Simulation summary

Within HSE06, thortveitite-type Lu2Si2O7 (at 1.5 GPa) is found to have a maximum first-shell bond length around lutetium of 2.270 Å and a volume change of -0.948 %. Within r2SCAN, LuCu2Si [Cmcm] (+2% biaxial strain in the (100) plane) is found to have a maximum first-shell bond length around lutetium of 3.170 Å and an out-of-plane strain normal to (100) of -1.572 %. Within r2SCAN, Lu2ZnNi2 [Immm] (-3% uniaxial strain along [100]) is found to have a maximum first-shell bond length around lutetium of 3.418 Å and an avg. transverse strain ε_T of 1.196 %. Within HSE06, LuVPO [Pmma] (+1% biaxial strain in the (100) plane) is found to have a maximum first-shell bond length around lutetium of 2.121 Å and an out-of-plane strain normal to (100) of -0.520 %. Within r2SCAN, Lu2O3 [Cmcm] (-1% biaxial strain in the (010) plane) is found to have a maximum first-shell bond length around lutetium of 2.651 Å and an out-of-plane strain normal to (010) of 0.678 %. Within r2SCAN, Lu6O3N2 [C2/m] (+1.5% biaxial strain in the (100) plane) is found to have a maximum first-shell bond length around lutetium of 2.407 Å and an out-of-plane strain normal to (100) of -0.916 %. Within r2SCAN, Lu2SSe2 [Immm] (+2% uniaxial strain along [001]) is found to have a maximum first-shell bond length around lutetium of 2.794 Å and an avg. transverse strain ε_T of -0.288 %. Lu2NbVO8 [C2] (at 1.5 GPa) was studied in PBEsol, where its maximum first-shell bond length around lutetium equals 2.395 Å and its volume change equals -1.018 %.